Simulation summary

compound, symmetry, system, theory, remark, result
Sc3Ir3SiP2, "P-62m, no. 189", -, r²SCAN, -, formation energy from the elements -1.36 eV atom⁻¹
InGeO, "C2/c, no. 15", -, r²SCAN, -, ρ 5.57 g cm⁻³; energy above the lowest-energy combination of other phases 19 meV atom⁻¹; cohesive energy of the solid 4.05 eV atom⁻¹
Sc2SnSb2S8(001), "C2/m, no. 12", -, r2SCAN+rVV10, -, γ_surf 0.16 J/m^2
V2(CN2)N2, Cmc21, -, r²SCAN, -, shear modulus G 12 GPa; Young modulus 34 GPa
CuMgO2, "C2, no. 5", -, r²SCAN, -, formation energy from the elements -1.82 eV atom⁻¹
Ni2TiTe3, P21/m, -, r2SCAN+rVV10, -, mean atomic volume 22.6 Å³ per atom
ScAlZrSe5, "C2/m, no. 12", -, r2SCAN+rVV10, -, formation energy from the elements -1.48 eV atom⁻¹
ordered Cs0.25K0.5Li0.25Ge0.5Si0.5(010), "P212121, no. 19", -, r²SCAN, -, γ_surf 0.33 J/m^2
FeTiO3F, P21, -, r2SCAN+U, -, mean atomic volume 10.8 Å³ per atom
BaY2Mg2C3, "P4/mmm, no. 123", -, r²SCAN, -, formation energy from the elements -0.15 eV atom⁻¹
Zn2ZrS4, "Pnnm, no. 58", -, r2SCAN+rVV10, -, mean atomic volume 20.4 Å³ per atom
In2SnO2, "Pbcm, no. 57", -, r2SCAN+rVV10, -, ρ 5.83 g cm⁻³; energy above the lowest-energy combination of other phases 43 meV atom⁻¹; cohesive energy of the solid 4.12 eV atom⁻¹
HfAgSn2, "P4/mmm, no. 123", -, r²SCAN, -, mean atomic volume 23.6 Å³ per atom
Ag2Cu2O2(SeO3), P-1, -, r2SCAN+rVV10, -, ρ 6.34 g cm⁻³; energy above the lowest-energy combination of other phases 55 meV atom⁻¹; cohesive energy of the solid 3.78 eV atom⁻¹
bismuth metasilicate, "Cmc21, no. 36", -, r²SCAN, -, net magnetization 0.00 Bohr magnetons per atom
ZnWSiN4, R3, -, r²SCAN, -, formation energy from the elements -0.67 eV atom⁻¹
manganese monofluoride, "P-4m2, no. 115", -, r2SCAN+U+rVV10, -, formation energy from the elements -1.50 eV atom⁻¹
FeCo3, Fm-3m, (100) surface, r²SCAN, -, γ_surf 2.68 J/m^2
Li2WTcO6, "R3, no. 146", -, r2SCAN+U, -, K_0 153 GPa
V5Tc5O24, "C2, no. 5", -, HSE, -, computed smallest valence-to-conduction band separation at the same k-point 1.58 eV; ρ 3.39 g cm⁻³; energy above the lowest-energy combination of other phases 19 meV atom⁻¹
Mn2BiAs, "Pnma, no. 62", -, r²SCAN, -, net magnetization 1.94 Bohr magnetons per atom
CaMgTe2(10-14), "R-3m, no. 166", -, r2SCAN+rVV10, -, γ_surf 0.42 J/m^2
Cu2Zr2O5, "P-1, no. 2", -, r²SCAN, -, mean atomic volume 11.6 Å³ per atom
ordered Hg0.25Zn0.75Se0.75S0.25, "Cm, no. 8", -, r2SCAN+rVV10, -, formation energy from the elements -0.69 eV atom⁻¹
YScZrO5, P21/c, -, r²SCAN, -, ρ 5.13 g cm⁻³; energy above the lowest-energy combination of other phases 63 meV atom⁻¹; cohesive energy of the solid 7.28 eV atom⁻¹
Li2Bi4Se7, "R-3m, no. 166", -, r2SCAN+rVV10, -, formation energy from the elements -0.62 eV atom⁻¹
LiGa3GeBiSb, "R3m, no. 160", -, r2SCAN+D4, -, net magnetization 0.00 Bohr magnetons per atom
triphosphorus pentanitride(310), "Pna21, no. 33", -, r²SCAN, -, γ_surf 1.22 J/m^2
Ca2AlOsO6, "P21/c, no. 14", -, r²SCAN, -, net magnetization 0.00 Bohr magnetons per atom
SnVO2, "Cmcm, no. 63", -, r2SCAN+U+rVV10, the magnetic order is undecided, largest site-resolved magnetic moment 1.32 Bohr magnetons; magnetic polarization J 0.00 T; absolute spin polarisation at the Fermi level 0.00 %; magnetic energy difference ΔE = E_other − E_FM (lowest-energy other order) -2 meV per magnetic atom
V6SiN7, R-3m, -, r²SCAN, -, formation energy from the elements -1.18 eV atom⁻¹
Fe2PdSb6, "P21, no. 4", -, r2SCAN+rVV10, -, K_0 93 GPa